formula, space group, system, method, remark, result
amorphous SiO2 with 4.1 OH per nm², -, "reaction O-[C4H12NSi]* + Hf(NMe2)4 → O-Hf(NMe2)3* + [C4H12NSi]NMe2 (Hf(NMe2)4 = tetrakis(dimethylamido)hafnium) at a full inhibitor layer of bis(dimethylamino)dimethylsilane (bound by SiMe2(NMe2)2 + H* → SiC4H12N* + C2H7N; 2.1 per nm²), less one molecule per cell,, 1.45 nm² cell, gas at 10 Pa", transition-state theory on rev-vdW-DF2//r²SCAN+rVV10, not checked against measurements; one patch of a glass that a learned potential made; the reference layer relaxed to a lower form; the slab has a lower form; with estimated vibrations, "log10 of the net rate per site in s⁻¹ at 150 °C, ignoring competing reactions -17.9; log10 of the net rate per site in s⁻¹ at 250 °C, ignoring competing reactions -15.6; log10 of the net rate per site in s⁻¹ at 350 °C, ignoring competing reactions -13.9"
nitrogen incorporated in place of oxygen in the amorphous InGaZnO₄ network, -, "charge -1, as a nitride ion, with N bonded to Ga at 1.83 Å, In at 2.04 Å, In at 2.04 Å", DFT (r2SCAN), a learned potential made the glass; in a larger cell the conduction band may take its electrons, "maximum harmonic wavenumber ν̃_max of the defect atoms, host held fixed 770 1/cm; Bader effective charge of that N -1.55 e"
amorphous ternary oxide containing indium and gallium in a mole ratio of 1 to 1, -, "Ga atom (bonded to 4 O at 1.84 to 1.89 Å), defect-free, quenched sample 2", HSE06 on r²SCAN geometries, such values missed their lab check; a learned potential made the glass, nuclear quadrupole coupling constant C_Q of ⁷¹Ga 10.9 MHz
H–Si(111) (one Si–H bond per top-layer atom), -, "O atom (in ClMoO2; bonded to Mo; one of 2 alike) of the adsorbed product of the step Si-H* + MoO2Cl2 → Si-MoO2Cl* + HCl, coverage 0.87 per nm²", PBEsol ΔSCF on r²SCAN+rVV10 geometries, "not checked against measurements; the product may have lower forms; less sure, as electrons probably drifted into a level that the hole pulls down", ΔEB(O 1s) relative to Mo-bonded O in MoO₂Cl₂ gas -3.05 eV
S segregated at the Σ3 (112)[11̄0] symmetric tilt grain boundary in fcc Rh, -, one solute atom per 0.71 nm², DFT-PBEsol, only its sign in r2SCAN was checked against measurements, "Δ(2γ_int) per solute atom in the Rice-Wang model, solute at its most stable site on either fracture surface (negative = embrittling) -2.41 eV"
the aqueous cleavage of the Si-N bond of Si(NHSiH3)2(OH)-NHSiH3 (a cluster model of silicon nitride) by H2F3⁻, -, "3 further explicit waters, etchant at 1 mol/L, an alternative to the lowest path found, associative path", r²SCAN-D4/SMD//B3LYP-D4, this method missed its lab check; ωB97M-V's Si-N barriers are far below those from measured etch rates, ΔG‡ at 25 °C (maximum rise in G from the reactants or any prior minimum) 38.1 kJ/mol
"OH-covered monoclinic HfO₂(1̄11) (2.3 terminal OH nm⁻², 2.3 bridging OH nm⁻²)", -, "band of the O-H stretch of hydrogen-bonded OH bonded to two Hf (one mode per cell) at the reacting site after the step O-H* + SiMe3(NMe2) → O-SiMe3* + HNMe2, 1.3 nm² cell", r²SCAN+rVV10, the product may have lower forms, "average length of the stretching bonds 0.990 Å; k∥ (Cartesian, interatomic, along the bond) 36.9 eV/Å²; hydrogen-to-oxygen distance in the hydrogen bond 1.81 Å"
pristine (100) surface of TiN, -, "reaction MoO2Cl2 → MoO2Cl* + Cl* at a full inhibitor layer of aniline (bound by aniline → C6H6N* + ½ H2; 4.5 per nm²), less one molecule per cell,, 1.78 nm² cell", r²SCAN+rVV10, not checked against measurements, "TS energy relative to separated reactants -3.21 eV; activation energy from the adsorbed state 0.75 eV; transition-state destabilization by the inhibitor (positive if raised), inhibited minus uninhibited surface at their respective best sites 0.74 eV; reaction energy to the adsorbed products, relative to the separated reactants -3.22 eV"
cyclic CH(SiCl)CHCHCHCH adsorbed on Si-terminated Mo₃Si(110), -, -, rev-vdW-DF2, -, minimum bond length from adsorbed-species silicon to surface molybdenum 2.43 Å; nearest-neighbour distance from adsorbate Si to surface Si 2.56 Å; minimum bond length from adsorbed-species carbon to surface molybdenum 2.20 Å; minimum bond length from adsorbed-species carbon to surface silicon 1.95 Å; intramolecular Cl–Si bond length of the adsorbed species 2.10 Å; intramolecular Si–C bond length of the adsorbed species 1.92 Å
"Zn_i in CDO (SiCOH), CH3/Si = 2/3", -, "charge 0, mean over cells", PBEsol on r²SCAN geometries, not checked against measurements; the glass is a bond-switching model; a lower path may be missing, migration barrier over 10 Å from the lowest-energy site 0.94 eV
third transition state in the aqueous cleavage of the Ge-O bond of Ge(OH)3-OGe(OH)3 (a cluster model of GeO2) by water, -, "3 further explicit waters, in pure water, associative path; at this point: H transfer", ωB97M-V/SMD//B3LYP-D4, -, Wiberg bond order between the central Ge and the leaving O 0.39; q_IAO(central Ge) 1.73 e; intrinsic atomic orbital (IAO) charge of the departing oxygen -0.86 e
gas-phase reaction AuMe(vtms) → AuMe + SiMe3(vinyl), -, vtms: vinyltrimethylsilane, r²SCAN-D4//PBE0-D3(BJ), this method missed its lab check, BDE_298 133.5 kJ/mol
gas-phase dissociative electron attachment e⁻ + TiMe → Ti + CH3⁻, -, -, CCSD(T)//ωB97X-D3(BJ), not checked against measurements; a ground state's spin is unsure, 0 K thermochemical limit for the reaction 1.94 eV
reaction Si(CH3)3(N(C(CH3)(NCH3))(CH3))* → Me-amd* + Si(CH3)3* on Ir(111), -, "Me-amd: N,N'-dimethylacetamidinate", harmonic transition-state theory on r²SCAN+rVV10//rev-vdW-DF2, the same calculation in rev-vdW-DF2 missed its lab check on barriers, "base-10 logarithm of the forward reaction rate constant in s⁻¹ at 200 °C 3.7; base-10 logarithm of the forward reaction rate constant in s⁻¹ at 300 °C 5.4; base-10 logarithm of the forward reaction rate constant in s⁻¹ at 400 °C 6.6; log10 of the reverse rate constant in s⁻¹ at 300 °C, per site at unit coverages -6.5; log10 of the reactive uptake coefficient per gas-surface collision at T = 300 °C 0.0"
gas-phase EI fragmentation SeO₂Cl + e⁻ → [SeOCl]⁺ + O + 2e⁻, -, -, PBE0-D3(BJ)//ωB97X-D3(BJ), not checked against measurements, 0 K thermochemical limit for the reaction 12.02 eV
SiO2 on Si0.75Ge0.25(001) strained to Si, -, "Si dangling bond (backed by two Si and one Ge, a model of the Pb1 centre) near the interface, 1.0 Å into the Si0.75Ge0.25 from interface 1", DFT (r2SCAN), one site in one model; one charge is only metastable; the same calculation in HSE06 failed its lab check on Si and SiC, "trap energy ET − EV for the +1/0 transition, with respect to the Si₀.₇₅Ge₀.₂₅ valence band -0.34 eV"
SiGe, F-43m, "recoiling Ge atom, bonded to 4 Si, 144-atom cell at 0 K, kicked along [0.32 -0.48 1], 26° from pointing at a bonded neighbour, on a line that passes 1.1 Å from the Si atom 2.2 Å ahead, one trajectory after a recoil of 17.2 eV", r²SCAN molecular dynamics, -, ΔE_pot at 6.35 fs (relative to the pristine crystal) 1.37 eV; ΔE_pot at 8.08 fs (relative to the pristine crystal) 2.23 eV; ΔE_pot at 11.75 fs (relative to the pristine crystal) 4.24 eV; ΔE_pot at 18.13 fs (relative to the pristine crystal) 5.25 eV; ΔE_pot at 27.59 fs (relative to the pristine crystal) 5.40 eV; ΔE_pot at 40.4 fs (relative to the pristine crystal) 7.13 eV
gaseous ZrHCl3, -, name: trichlorohydridozirconium, PBE0-D3(BJ)//ωB97X-D3(BJ), not checked against measurements, vertical IP 11.22 eV; AIE (cation rearranges) 9.78 eV; vertical electron affinity 1.02 eV; adiabatic electron affinity EA_ad 1.46 eV; vertical electron detachment energy of the anion 1.96 eV
substitutional O impurity at a lattice site 2.3 Å beneath the (111) surface of Pt, -, O relaxes off the site, rev-vdW-DF2, "metastable, as the impurity lies over 1 eV lower away from the site", height of the oxygen atom over the uppermost atoms of the pristine surface -2.71 Å; off-site displacement of O 1.45 Å; closest oxygen–platinum contact distance 1.99 Å; q_Bader(O) -0.66 e; greatest distance moved by a host atom 0.26 Å
reaction IrCl₃Br⁺(g) → IrCl₃(g) + Br⁺(g), -, -, ωB97M-V//ωB97X-D3(BJ), "not checked against measurements; includes a large, rough spin-orbit shift", energy of dissociation at 0 K 3.99 eV
amorphous solid Ir₂₀Al₈₀, -, melt-quenched, r²SCAN on PBEsol geometries, a learned potential made the glass, D(EF) 0.27 states/(eV atom)
AlCl₃ on amorphous Al₂O₃ with 7.2 OH/nm², -, "coverage 0.90 per nm², intact", r²SCAN+rVV10, "one small patch, and a learned potential made the glass; the surface is metastable, as it has a lower form; a bond of the surface opens", "adsorbate charge state from Bader charge analysis (net charge, electron gain negative) 0.00 e; vacuum energy level shift on adsorption 0.96 eV"
SO₂ on clean RuAl(110), -, "coverage 1.00 per nm², intact", vdW-DF2, the same calculation in r2SCAN+rVV10 missed its lab check, Ead (negative values indicate attraction to the surface) -1.56 eV
adsorbate-free Al (111) facet, -, "surface Al atom (bonded to 7 Al, and to Cl of the adsorbate; 0.3 Å above the adsorbate-free surface's top heavy atom) beside the adsorbed product of the step MoO2Cl2 → MoOCl2* + O*, coverage 0.91 per nm²", r²SCAN+rVV10, the product may have lower forms, length of the shortest aluminum–aluminum bond 2.80 Å; longest Al–Al bond 3.01 Å; distance from surface Al to the bonded Cl atom of the adsorbate 2.40 Å